When the reaction [C4H9S]* + MoCl5 → Cl* + [C4H9S]MoCl4* at a full inhibitor layer of butanethiol (bound by BuSH → C4H9S* + ½ H2; 5.9 per nm²), less one molecule per cell, on bare (110) face of molybdenum (1.54 nm² cell, gas at 10 Pa) is calculated with transition-state theory on rev-vdW-DF2//r2SCAN+rVV10 (remark: not checked against measurements; from a constrained structure, not a true saddle; other bonds change too; the adsorbed precursor is ionized, so this holds only at about one per cell; the separated products may be too high; the top may be a constrained point on the way into the layer; with estimated vibrations), the log10 of net reaction events per site per second at 250 °C, disregarding competing reactions is 4.1, the log10 of net reaction events per site per second at 400 °C, disregarding competing reactions is 4.1 and the log10 of net reaction events per site per second at 550 °C, disregarding competing reactions is 4.0.
We ran r2SCAN+rVV10 on tetrakis(dimethylamido)titanium adsorbed on amorphous Al2O3 surface bearing 7.2 OH groups per nm² (1.11 nm² cell) (remark: one patch of a glass that a learned potential made; the slab has a lower form) and found that its d(N_ads–Al_surf), shortest is 1.98 angstrom, its d(N_ads–H_surf), shortest is 2.06 angstrom, its max. Δd/d_0 of the molecule's Ti-N bonds on adsorption is 14 % and its net Bader charge of the adsorbed molecule is 0.04 e.
When an O atom (bonded to 2 Si and Ti of the surface) of reacted O2 (split into 2 × O (on Si and Ti)) on pristine C54 TiSi2(001) (coverage 0.64 per nm²) is calculated with r2SCAN on r2SCAN+rVV10 geometries (remark: the thin slab distorts; the surface is metastable, as it has a lower form; other products may be lower), the ground-state partial charge on O from Bader analysis is -1.60 e, the Bader atomic charge q(O) in the core-hole final state, hole charge counted is -0.99 e and the ΔN_Bader of the adsorbate (core-hole state minus ground state, overestimates charge transfer) is 0.41.
We ran r2SCAN-D4/SMD//B3LYP-D4 on the aqueous reaction Si(NH2)3-NHSiH3 + OH⁻ (Si–N scission, SiN_x cluster model) (3 further explicit waters, etchant at 1 mol/L, associative path) (remark: this method missed its lab check; ωB97M-V's Si-N barriers are far below those from measured etch rates) and found that its activation free energy at 25 °C (largest rise from the reactants or any earlier minimum) is 61.2 kJ mol⁻¹ and its log10 of the Eyring rate constant per bond (s⁻¹) at 25 °C and 1 M etchant is 2.1.
When dissociative electron capture by gaseous SO(OH)2 to give S(OH)2 + O⁻ (parent molecule: sulfurous acid) is calculated with r2SCAN-D4//ωB97X-D3(BJ) (remark: not checked against measurements), the minimum energy thermochemically required for the reaction at 0 K is 3.62 eV.
When NF3 adsorbed on a bare amorphous InGaZnO4 slab (coverage 0.86 per nm², intact) is calculated with RPBE-D3//r2SCAN+rVV10 (remark: not checked against measurements; one small patch, and a learned potential made the glass; at best metastable, as a reacted form is lower in r2SCAN+rVV10), the adsorbate binding energy E_b (more negative = stronger binding) is -0.21 eV.
We ran HSE06 on r2SCAN+rVV10 geometries on a free-standing (001) film of 6 cation layers cut from tetragonal (P42/nmc) HfO2 (indexed on a 3.6 × 3.6 × 5.2 Å cell, 2×1 cell, bare) (remark: not checked against measurements; it may have no barrier to the lower form; only metastable; the k-mesh can miss a band edge) and found that its EA (bulk band edge, mean of both faces) is 2.79 eV.
When non-resonant production of the fragment ion pair As⁺ + OH⁻ by electron impact on gaseous As(OH) is calculated with CCSD(T)//ωB97X-D3(BJ) (remark: not checked against measurements; an atom's spin-orbit lowering may be too small), the minimum energy thermochemically required for the reaction at 0 K is 11.14 eV.